{"compound": "AuCuSn2", "space_group": "No. 148", "system": "(11-20) surface, d_slab = 11.0 Å", "method": "r²SCAN", "density of states within about 0.2 eV of the Fermi level [states/eV per atom]": 0.411}
{"compound": "NbIr8", "space_group": "I4/mmm", "method": "TASK", "density of states within about 0.2 eV of the Fermi level [states/eV per atom]": 0.787}
{"compound": "CrIr5", "space_group": "Cmmm", "system": "(010) surface, 22.7 Å film", "method": "mBEEF", "density of states within about 0.2 eV of the Fermi level [states/eV per atom]": 0.848, "spin polarisation near the Fermi level [%]": 15.23, "largest spin moment on one atom [μB]": 2.131}
{"compound": "HfAuZn4", "space_group": "P6/mmm", "system": "(11-20) surface, 8.6 Å film", "method": "MS0", "density of states within about 0.2 eV of the Fermi level [states/eV per atom]": 0.455}
{"compound": "TaRu", "space_group": "No. 65", "system": "(110) surface, d_slab = 9.0 Å", "method": "HSE06", "density of states within about 0.2 eV of the Fermi level [states/eV per atom]": 0.348}
{"compound": "WRuCu2Al6", "space_group": "No. 38", "method": "r²SCAN", "density of states within about 0.2 eV of the Fermi level [states/eV per atom]": 0.416}
{"compound": "Mg2RuSn", "space_group": "P63/mmc", "system": "(0001) surface, 8.6 Å film", "method": "MS-B86bl", "density of states within about 0.2 eV of the Fermi level [states/eV per atom]": 0.597}
{"compound": "Sn3Se4", "space_group": "No. 12", "method": "r²SCAN+rVV10", "density of states within about 0.2 eV of the Fermi level [states/eV per atom]": 0.367}
{"compound": "Co3Pt2Ni4", "space_group": "No. 12", "system": "(100) surface, d_slab = 11.4 Å", "method": "HSE06", "remark": "doubtful: the cells may be in different spin or electronic states, so their differences needn't come from the stated change", "density of states within about 0.2 eV of the Fermi level [states/eV per atom]": 0.229, "spin polarisation near the Fermi level [%]": -10.46, "largest spin moment on one atom [μB]": 2.348}
{"compound": "GdCu2Si2", "space_group": "No. 139", "system": "(100) surface, d_slab = 4.0 Å", "method": "PBEsol+SOC", "remark": "doubtful", "density of states within about 0.2 eV of the Fermi level [states/eV per atom]": 0.615}
{"compound": "SnGeTe3", "space_group": "No. 162", "system": "atomically thin sheet, 1L", "method": "r²SCAN+rVV10", "remark": "doubtful", "density of states within about 0.2 eV of the Fermi level [states/eV per atom]": 0.445}
{"compound": "CaCo2P2", "system": "(100) film, about 8 Å thick (on the ordered crystal's own axes)", "method": "r²SCAN", "density of states within about 0.2 eV of the Fermi level [states/eV per atom]": 0.734}
{"compound": "WPd3", "system": "(100)-oriented film, approximately 9 Å in thickness, {0001}-oriented in the parent hexagonal frame, gold in place of the outermost palladium", "method": "HSE12s", "density of states within about 0.2 eV of the Fermi level [states/eV per atom]": 0.606}
{"compound": "Y3BiTe2", "space_group": "C2/m", "system": "(100) surface, 12.3 Å film", "method": "PBEsol", "density of states within about 0.2 eV of the Fermi level [states/eV per atom]": 0.521}
{"compound": "Ti2VSn", "space_group": "No. 123", "system": "(110) surface, d_slab = 11.7 Å", "method": "HSE03", "density of states within about 0.2 eV of the Fermi level [states/eV per atom]": 0.799}
{"compound": "La3Pt3P2", "system": "(001)-oriented film, approximately 8 Å thick, indexed in the ordered unit cell, with Ag on the outermost Pt sites", "method": "optB86b-vdW", "density of states within about 0.2 eV of the Fermi level [states/eV per atom]": 0.671}
{"compound": "Ag5Sn", "system": "(010)-oriented film, slab thickness ca. 9 Å, Miller indices {110} in the underlying cubic lattice, In substitution at the outermost Ag positions", "method": "r²SCAN", "remark": "doubtful", "density of states within about 0.2 eV of the Fermi level [states/eV per atom]": 0.338}
{"compound": "Ca3YHf2As6", "space_group": "C2/m", "system": "(010) surface, 17.8 Å film", "method": "r²SCAN", "density of states within about 0.2 eV of the Fermi level [states/eV per atom]": 0.344}
{"compound": "beta-USi2", "space_group": "P6/mmm", "system": "(11-20) surface, 10.0 Å film", "method": "LDA", "density of states within about 0.2 eV of the Fermi level [states/eV per atom]": 2.157, "spin polarisation near the Fermi level [%]": 51.80, "largest spin moment on one atom [μB]": 1.582}
{"compound": "Sr4Mg5La", "space_group": "P4/mmm", "system": "(101) surface, 12.0 Å film", "method": "r²SCAN", "density of states within about 0.2 eV of the Fermi level [states/eV per atom]": 1.022}
{"compound": "CaMgSc2Zn4", "space_group": "No. 166", "system": "(10-10) surface, d_slab = 6.8 Å", "method": "r²SCAN", "density of states within about 0.2 eV of the Fermi level [states/eV per atom]": 0.615}
{"compound": "Sr2Ca4La", "space_group": "No. 156", "method": "HISS", "density of states within about 0.2 eV of the Fermi level [states/eV per atom]": 1.058}
{"compound": "Pd4Cu3Ga2", "system": "(10-10)-oriented film, approximately 7 Å thick, indexed in the ordered unit cell, with Mn on the outermost Cu sites", "method": "HISS", "density of states within about 0.2 eV of the Fermi level [states/eV per atom]": 0.292, "largest spin moment on one atom [μB]": 4.537}
{"compound": "ordered Fe2Ga0.5Al2.5", "space_group": "No. 123", "system": "(110) surface, d_slab = 4.1 Å", "method": "HSE12", "density of states within about 0.2 eV of the Fermi level [states/eV per atom]": 0.202, "spin polarisation near the Fermi level [%]": 39.49, "largest spin moment on one atom [μB]": 3.065}
{"compound": "HfAuAg", "space_group": "No. 123", "method": "SOGGA", "density of states within about 0.2 eV of the Fermi level [states/eV per atom]": 0.504}
{"compound": "PdPt2Sb2", "space_group": "No. 166", "system": "(11-20) surface, d_slab = 8.0 Å", "method": "PBEsol", "density of states within about 0.2 eV of the Fermi level [states/eV per atom]": 0.515}
{"compound": "LaNiGe", "space_group": "No. 194", "system": "(11-20) surface, d_slab = 6.2 Å", "method": "HISS", "density of states within about 0.2 eV of the Fermi level [states/eV per atom]": 0.719}
{"compound": "FeGa2Al6", "space_group": "No. 189", "system": "(10-10) surface, d_slab = 18.2 Å", "method": "WC", "density of states within about 0.2 eV of the Fermi level [states/eV per atom]": 0.332, "spin polarisation near the Fermi level [%]": 5.41, "largest spin moment on one atom [μB]": 0.599}
{"compound": "SrY2Ni4Ga2", "space_group": "No. 12", "system": "(110) surface, d_slab = 7.6 Å", "method": "HSE06", "density of states within about 0.2 eV of the Fermi level [states/eV per atom]": 0.573}
{"compound": "NbW", "space_group": "No. 38", "system": "(110) surface, d_slab = 8.3 Å", "method": "HSE06", "density of states within about 0.2 eV of the Fermi level [states/eV per atom]": 0.709}
{"compound": "Nb6Ru7", "space_group": "No. 166", "system": "(10-11) surface, d_slab = 13.1 Å", "method": "HISS", "density of states within about 0.2 eV of the Fermi level [states/eV per atom]": 0.635}
{"compound": "MnCoPtGa", "space_group": "No. 216", "system": "(110) surface, d_slab = 6.3 Å", "method": "LDA", "density of states within about 0.2 eV of the Fermi level [states/eV per atom]": 0.895, "spin polarisation near the Fermi level [%]": -8.99, "largest spin moment on one atom [μB]": 3.799}